Computed values

BaRh6Ga12 in R-3m by DFT-r2SCAN => hyperbolic window width 0.00 eV, average interband ε₂ between 800 and 2500 nm 34
Sr2CaPd6PtB2 in R-3m, #166 by DFT-r2SCAN => hyperbolic window width 0.00 eV, average interband ε₂ between 800 and 2500 nm 39